DFT results

YAg₂Al₃ (P6/mmm, No. 191) was studied in DFT (r2SCAN), where its ΔE_f equals -0.37 eV/atom.
Within WC, LaYO2 (R-3m) (remark: doubtful: it includes the strain energy of another functional's geometry) is found to have a ΔE_f of -2.98 eV/atom.
OsPSb (Pmn2₁, No. 31) was studied in DFT (r2SCAN), where its ΔE_f equals -0.29 eV/atom.
Within AM05, Mg₅GaSn (P4/mmm, No. 123) is found to have a ΔE_f of -0.11 eV/atom.
Li₂Sn₂BrCl₅ (P1, No. 1) was studied in DFT (r2SCAN), where its ΔE_f equals -1.47 eV/atom.
Zr₂AgAl (P4/mmm, No. 123) was studied in AM05, where its ΔE_f equals -0.31 eV/atom.
MnFeB2 (Amm2) was studied in SevenNet-l3i5 (machine-learned potential), where its ΔE_f equals -0.41 eV/atom.
NaHTe (P2₁/m, No. 11) was studied in hybrid DFT (HSE06), where its ΔE_f equals -0.45 eV/atom.
Mo2WSi6 (C222) was studied in DFT-PBEsol, where its ΔE_f equals -0.52 eV/atom.
Within hybrid DFT (HSE06), CaMg5P4 (P-3m1) is found to have a ΔE_f of -0.91 eV/atom.
Within DFT-PBEsol, SrZn2Cl5F (Cm) is found to have a ΔE_f of -1.77 eV/atom.
quartz-type aluminium arsenate was studied in vdW-DF2, where its ΔE_f equals -2.21 eV/atom. When it is measured, the formation enthalpy is -1431.1 kJ/mol (298.15 K).
Within DFT (r2SCAN), YSc₂AlN₄ (Pmmm, No. 47) is found to have a ΔE_f of -1.80 eV/atom.
Within DFT (r2SCAN), Ga2AlSb2As (Imm2) is found to have a ΔE_f of -0.32 eV/atom.
Within r²SCAN-L, Ce3Ni2O6 (I4/mmm) (remark: doubtful: it includes the strain energy of another functional's geometry) is found to have a ΔE_f of -2.76 eV/atom.
Within rVV10, Sb₄TeSe₅ (Cm, No. 8) is found to have a ΔE_f of -0.24 eV/atom.
In₂Al₄P₅Bi (P3m1, No. 156) was studied in hybrid DFT (HSE06) (remark: doubtful: it includes the strain energy of another functional's geometry), where its ΔE_f equals -0.42 eV/atom.
SnHfO3 (R3m) was studied in DFT-PBEsol, where its ΔE_f equals -2.62 eV/atom.
Within DFT (r2SCAN), Au₂SiS₃ (Cmc2₁, No. 36) is found to have a ΔE_f of -0.39 eV/atom.
Ti4Zn3Hg (I4/mmm) was studied in DFT-PBEsol, where its ΔE_f equals -0.18 eV/atom.
Mg₃ZnO₄ (Cmmm, No. 65) was studied in DFT (r2SCAN), where its ΔE_f equals -2.67 eV/atom.
HfGe (P6₃/mmc, No. 194) (started as wurtzite) was studied in r²SCAN-L, where its ΔE_f equals -0.28 eV/atom.
Within DFT (r2SCAN), Cs₃Li₂Cl₅ (Imm2, No. 44) is found to have a ΔE_f of -2.19 eV/atom.
Within DFT (LDA), Hg4SSe2Te (Pmm2) is found to have a ΔE_f of -0.19 eV/atom.
Within r²SCAN+SOC, Hf₂LiGa (Fm3̄m, No. 225) (remark: doubtful: it includes the strain energy of another functional's geometry) is found to have a ΔE_f of -0.15 eV/atom.
Within DFT (r2SCAN), BaSrMo₂O₈ (I4̄m2, No. 119) is found to have a ΔE_f of -2.72 eV/atom.
Cd4SSe2Te (P4/mmm) was studied in SevenNet-l3i5 (machine-learned potential), where its ΔE_f equals -0.42 eV/atom.
TiNiSi₄ (R3̄m, No. 166) was studied in WC (remark: doubtful: it includes the strain energy of another functional's geometry), where its ΔE_f equals -0.40 eV/atom.
Within DFT (LDA), HfTaTi2N4 (Cmmm) is found to have a ΔE_f of -1.99 eV/atom.
Pd₂PtSe₆ (R3̄, No. 148) was studied in hybrid DFT (HSE06) (remark: doubtful: it includes the strain energy of another functional's geometry), where its ΔE_f equals -0.35 eV/atom.
RbScGeBr₆ (P312, No. 149) was studied in mBEEF, where its ΔE_f equals -1.60 eV/atom.
Within r²SCAN+SOC, InAl₄As₂P₃ (R3m, No. 160) is found to have a ΔE_f of -0.61 eV/atom.